orthorhombic BPTe4 (I222) / MACE-MPA-0 (machine-learned potential) (remark: doubtful: it includes the strain energy of another functional's geometry) / energy of formation: 0.26 eV per atom
elpasolite Cs2NaLaCl6 / HSE03 / computed smallest direct gap: 6.267 eV